Relaxed structures from a DFT study of N on O's site next to a vacancy of O in HfSiO4 (I41/amd)

They can include metastable forms, forms that only their symmetry keeps from distorting, and reference structures, such as a clean host or a free molecule. Many lattices were held, and may come from another functional. Learned potentials proposed many of the starting structures, and made any amorphous part.

A supercell with the defect (16 Hf, 1 N, 62 O and 16 Si atoms, charge +3), relaxed in r2SCAN:
95
Lattice="-6.5812 -6.5812 -5.9708 -6.5812 6.5812 5.9708 -6.5812 6.5812 -5.9708" pbc="T T T"
O -13.239 0.442 -10.783
Si -13.217 1.666 -9.711
O -14.485 1.748 -8.675
O -12 1.638 -8.62
Hf -9.881 1.657 -8.213
N -16.858 3.8 -8.093
O -9.778 3.934 -7.883
O -9.913 -2.776 -7.83
O -9.92 -0.379 -7.743
O -13.134 3.718 -7.147
Si -16.514 4.986 -6.77
Si -9.903 -1.616 -6.695
Hf -13.161 1.67 -6.718
Si -9.866 4.903 -6.61
O -8.679 1.712 -6.316
O -11.086 1.761 -6.329
O -15.27 4.827 -5.745
O -17.689 4.995 -5.659
O -8.66 -1.668 -5.634
O -11.107 4.797 -5.589
O -11.063 -1.662 -5.518
O -8.661 4.839 -5.547
Hf -6.552 -1.661 -5.254
Si -9.886 1.741 -5.244
Hf -13.193 4.916 -5.23
Hf -6.593 4.922 -5.175
O -6.523 -3.698 -4.808
O -13.082 0.39 -4.814
O -6.624 0.407 -4.801
O -13.203 2.826 -4.817
O -6.551 2.84 -4.772
O -13.168 7.01 -4.823
O -9.889 0.516 -4.169
O -9.896 7.047 -4.203
O -9.872 2.88 -4.104
O -16.439 7.016 -4.136
Hf -9.703 -1.413 -3.79
Hf -16.473 4.968 -3.77
Si -13.157 1.611 -3.733
Si -6.575 1.621 -3.712
Hf -9.899 4.894 -3.7
Si -13.167 8.226 -3.74
O -7.727 -1.67 -3.319
O -5.274 -1.588 -3.301
O -14.414 4.935 -3.344
O -11.976 4.942 -3.318
O -7.818 4.948 -3.293
O -5.37 4.958 -3.332
O -14.382 1.617 -2.655
O -11.944 1.625 -2.652
O -14.381 8.231 -2.652
O -11.936 8.208 -2.668
O -7.788 1.634 -2.635
O -5.343 1.603 -2.649
Hf -3.287 1.82 -2.289
Si -13.197 4.929 -2.256
Si -6.584 4.951 -2.261
Si -6.501 -1.638 -2.234
Hf -9.865 1.687 -2.218
Hf -9.926 8.102 -2.163
O -9.777 -0.362 -1.84
O -9.885 3.716 -1.817
O -9.893 6.112 -1.833
O -13.164 3.718 -1.174
O -6.566 3.736 -1.183
O -13.194 6.133 -1.162
O -6.596 6.165 -1.179
O -6.531 -0.437 -1.146
O -3.285 -0.104 -1.117
O -13.235 10.246 -1.061
Si -9.885 4.91 -0.754
Hf -13.149 1.647 -0.75
Hf -6.581 1.64 -0.742
Hf -13.19 8.189 -0.713
O -11.08 1.632 -0.329
O -8.649 1.685 -0.317
O -4.53 1.848 -0.289
O -2.041 1.847 -0.287
O -11.092 8.119 -0.295
O -8.692 8.218 -0.34
Si -3.287 1.002 0.262
O -11.069 4.931 0.339
O -8.664 4.93 0.316
Hf -6.608 4.916 0.625
Si -9.868 1.634 0.742
Si -9.876 8.177 0.783
O -6.573 2.879 1.165
O -9.877 2.852 1.826
O -9.9 9.439 1.806
O -9.814 6.982 1.917
Hf -9.837 4.879 2.144
O -7.5 4.93 2.594
O -4.927 4.476 3.155
Si -6.483 4.835 3.841
O -6.54 6.115 4.816

A supercell with the defect (16 Hf, 1 N, 62 O and 16 Si atoms, charge +3), relaxed in HSE06:
95
Lattice="-6.5812 -6.5812 -5.9708 -6.5812 6.5812 5.9708 -6.5812 6.5812 -5.9708" pbc="T T T"
O -13.239 0.447 -10.786
Si -13.222 1.668 -9.711
O -14.489 1.747 -8.675
O -12.007 1.641 -8.619
Hf -9.881 1.65 -8.213
N -16.866 3.812 -8.092
O -9.781 3.945 -7.888
O -9.913 -2.775 -7.829
O -9.92 -0.383 -7.743
O -13.139 3.722 -7.145
Si -16.514 4.988 -6.768
Si -9.905 -1.617 -6.692
Hf -13.16 1.672 -6.718
Si -9.865 4.903 -6.607
O -8.682 1.711 -6.32
O -11.083 1.758 -6.332
O -15.273 4.835 -5.74
O -17.684 4.994 -5.652
O -8.665 -1.665 -5.629
O -11.104 4.799 -5.585
O -11.06 -1.663 -5.512
O -8.662 4.838 -5.546
Hf -6.557 -1.662 -5.257
Si -9.885 1.741 -5.245
Hf -13.192 4.917 -5.228
Hf -6.592 4.922 -5.173
O -6.535 -3.699 -4.81
O -13.085 0.397 -4.822
O -6.623 0.41 -4.804
O -13.2 2.826 -4.82
O -6.557 2.837 -4.773
O -13.167 7.013 -4.824
O -9.885 0.52 -4.168
O -9.896 7.047 -4.207
O -9.872 2.878 -4.104
O -16.443 7.019 -4.134
Hf -9.7 -1.406 -3.784
Hf -16.473 4.968 -3.77
Si -13.157 1.612 -3.735
Si -6.576 1.62 -3.712
Hf -9.899 4.894 -3.702
Si -13.165 8.227 -3.74
O -7.728 -1.663 -3.319
O -5.283 -1.591 -3.306
O -14.411 4.937 -3.345
O -11.978 4.942 -3.319
O -7.814 4.951 -3.297
O -5.372 4.958 -3.333
O -14.38 1.618 -2.657
O -11.946 1.623 -2.652
O -14.378 8.231 -2.651
O -11.936 8.208 -2.666
O -7.785 1.631 -2.631
O -5.345 1.605 -2.649
Hf -3.287 1.823 -2.289
Si -13.197 4.93 -2.256
Si -6.585 4.952 -2.262
Si -6.505 -1.636 -2.234
Hf -9.865 1.689 -2.216
Hf -9.928 8.103 -2.156
O -9.783 -0.36 -1.838
O -9.882 3.72 -1.821
O -9.894 6.112 -1.834
O -13.167 3.721 -1.171
O -6.57 3.74 -1.182
O -13.194 6.13 -1.159
O -6.597 6.163 -1.178
O -6.529 -0.439 -1.144
O -3.286 -0.107 -1.112
O -13.227 10.245 -1.056
Hf -13.151 1.647 -0.751
Si -9.884 4.911 -0.755
Hf -6.581 1.64 -0.741
Hf -13.191 8.189 -0.711
O -11.079 1.64 -0.331
O -8.653 1.684 -0.318
O -4.528 1.839 -0.297
O -2.045 1.837 -0.297
O -11.089 8.123 -0.295
O -8.696 8.217 -0.34
Si -3.289 0.994 0.256
O -11.069 4.925 0.337
O -8.671 4.928 0.322
Hf -6.611 4.917 0.621
Si -9.87 1.635 0.742
Si -9.875 8.176 0.785
O -6.568 2.875 1.16
O -9.877 2.849 1.829
O -9.897 9.435 1.811
O -9.819 6.982 1.917
Hf -9.853 4.875 2.137
O -7.467 4.929 2.59
O -4.903 4.466 3.176
Si -6.467 4.831 3.846
O -6.53 6.109 4.82

A supercell with the defect (16 Hf, 1 N, 62 O and 16 Si atoms, charge +3), relaxed in PBEsol:
95
Lattice="-6.5812 -6.5812 -5.9708 -6.5812 6.5812 5.9708 -6.5812 6.5812 -5.9708" pbc="T T T"
O -13.244 0.442 -10.793
Si -13.217 1.668 -9.71
O -14.486 1.757 -8.665
O -11.996 1.638 -8.613
Hf -9.882 1.66 -8.214
N -16.875 3.795 -8.101
O -9.777 3.923 -7.893
O -9.916 -2.778 -7.838
O -9.921 -0.377 -7.757
O -13.134 3.719 -7.137
Si -16.515 4.977 -6.773
Si -9.903 -1.613 -6.696
Hf -13.162 1.672 -6.719
Si -9.869 4.899 -6.613
O -8.676 1.708 -6.325
O -11.089 1.761 -6.338
O -15.27 4.823 -5.733
O -17.692 4.996 -5.65
O -8.655 -1.667 -5.63
O -11.112 4.8 -5.581
O -11.062 -1.663 -5.507
O -8.661 4.843 -5.542
Hf -6.551 -1.659 -5.254
Si -9.886 1.741 -5.244
Hf -13.196 4.919 -5.229
Hf -6.593 4.924 -5.177
O -6.52 -3.695 -4.818
O -13.082 0.39 -4.826
O -6.624 0.405 -4.809
O -13.205 2.832 -4.826
O -6.549 2.843 -4.78
O -13.168 7.011 -4.831
O -9.89 0.515 -4.157
O -9.895 7.053 -4.184
O -9.871 2.883 -4.096
O -16.439 7.015 -4.127
Hf -9.703 -1.418 -3.792
Hf -16.473 4.967 -3.771
Si -13.158 1.613 -3.734
Si -6.573 1.621 -3.711
Hf -9.9 4.901 -3.701
Si -13.167 8.229 -3.738
O -14.417 4.936 -3.352
O -7.728 -1.675 -3.329
O -5.27 -1.582 -3.311
O -11.974 4.946 -3.329
O -7.821 4.953 -3.304
O -5.368 4.961 -3.343
O -11.935 8.21 -2.655
O -14.384 1.62 -2.645
O -11.941 1.625 -2.644
O -7.789 1.635 -2.625
O -5.34 1.598 -2.636
O -14.384 8.232 -2.641
Hf -3.286 1.817 -2.28
Si -13.197 4.931 -2.256
Si -6.584 4.954 -2.264
Si -6.5 -1.636 -2.235
Hf -9.865 1.685 -2.219
Hf -9.924 8.111 -2.157
O -9.775 -0.366 -1.85
O -9.884 3.715 -1.828
O -9.896 6.116 -1.842
O -13.159 3.718 -1.164
O -6.565 3.734 -1.178
O -13.194 6.136 -1.152
O -6.595 6.17 -1.173
O -6.535 -0.433 -1.137
O -3.286 -0.102 -1.13
O -13.238 10.246 -1.051
Hf -13.149 1.649 -0.75
Si -9.885 4.911 -0.755
Hf -6.58 1.642 -0.742
Hf -13.188 8.189 -0.712
O -11.082 1.631 -0.341
O -8.646 1.686 -0.328
O -4.531 1.856 -0.29
O -2.04 1.856 -0.291
O -11.094 8.117 -0.3
O -8.69 8.219 -0.346
Si -3.287 0.999 0.267
O -11.068 4.932 0.35
O -8.66 4.932 0.323
Hf -6.606 4.919 0.621
Si -9.868 1.634 0.74
Si -9.875 8.176 0.788
O -6.571 2.885 1.158
O -9.875 2.856 1.831
O -9.902 9.442 1.817
O -9.811 6.979 1.93
Hf -9.833 4.882 2.144
O -7.503 4.935 2.584
O -4.919 4.452 3.151
Si -6.483 4.835 3.84
O -6.538 6.121 4.823

A supercell with the defect (16 Hf, 1 N, 62 O and 16 Si atoms, charge +3), relaxed in RPBE:
95
Lattice="-6.5812 -6.5812 -5.9708 -6.5812 6.5812 5.9708 -6.5812 6.5812 -5.9708" pbc="T T T"
O -13.254 0.439 -10.782
Si -13.216 1.671 -9.712
O -14.495 1.784 -8.688
O -11.995 1.628 -8.62
Hf -9.883 1.664 -8.21
N -16.875 3.786 -8.105
O -9.768 3.922 -7.882
O -9.919 -2.778 -7.838
O -9.923 -0.371 -7.737
O -13.124 3.713 -7.147
Si -16.518 4.969 -6.782
Si -9.902 -1.618 -6.697
Hf -13.161 1.671 -6.717
Si -9.868 4.907 -6.614
O -8.672 1.711 -6.313
O -11.092 1.771 -6.328
O -15.269 4.799 -5.755
O -17.697 4.995 -5.667
O -8.65 -1.686 -5.64
O -11.116 4.802 -5.594
O -11.061 -1.684 -5.514
O -8.659 4.842 -5.548
Hf -6.546 -1.66 -5.254
Si -9.886 1.738 -5.242
Hf -13.2 4.916 -5.232
Hf -6.594 4.924 -5.176
O -6.493 -3.692 -4.81
O -13.067 0.38 -4.809
O -6.632 0.401 -4.799
O -13.211 2.83 -4.811
O -6.535 2.847 -4.768
O -13.173 7.006 -4.823
O -9.898 0.502 -4.172
O -9.894 7.057 -4.188
O -9.87 2.881 -4.1
O -16.431 7.011 -4.137
Hf -9.701 -1.434 -3.797
Hf -16.475 4.967 -3.776
Si -13.156 1.608 -3.729
Si -6.571 1.619 -3.71
Hf -9.901 4.901 -3.7
Si -13.171 8.226 -3.738
O -7.728 -1.695 -3.321
O -5.258 -1.568 -3.293
O -14.422 4.934 -3.345
O -7.824 4.949 -3.291
O -11.973 4.951 -3.323
O -5.365 4.969 -3.335
O -14.39 8.23 -2.65
O -11.933 8.204 -2.669
O -14.386 1.61 -2.649
O -11.937 1.622 -2.65
O -7.791 1.637 -2.635
O -5.335 1.585 -2.642
Hf -3.285 1.819 -2.287
Si -13.198 4.93 -2.258
Si -6.583 4.954 -2.262
Si -6.496 -1.637 -2.235
Hf -9.864 1.68 -2.218
Hf -9.923 8.115 -2.17
O -9.765 -0.372 -1.847
O -9.894 3.711 -1.815
O -9.888 6.12 -1.835
O -13.155 3.713 -1.177
O -6.557 3.73 -1.187
O -13.2 6.138 -1.162
O -6.596 6.173 -1.179
O -6.544 -0.432 -1.145
O -3.278 -0.092 -1.13
O -13.252 10.243 -1.063
Si -9.883 4.914 -0.755
Hf -13.15 1.648 -0.747
Hf -6.579 1.64 -0.739
Hf -13.187 8.187 -0.713
O -11.084 1.616 -0.331
O -8.642 1.691 -0.318
O -4.533 1.874 -0.263
O -2.038 1.885 -0.261
O -11.096 8.117 -0.294
O -8.684 8.221 -0.343
Si -3.284 1.015 0.272
O -11.068 4.946 0.343
O -8.652 4.931 0.311
Hf -6.601 4.916 0.626
Si -9.867 1.634 0.741
Si -9.873 8.175 0.782
O -6.577 2.889 1.174
O -9.884 2.86 1.823
O -9.905 9.444 1.803
O -9.802 6.981 1.92
Hf -9.819 4.886 2.149
O -7.53 4.942 2.595
O -4.941 4.456 3.134
Si -6.496 4.837 3.837
O -6.545 6.125 4.81
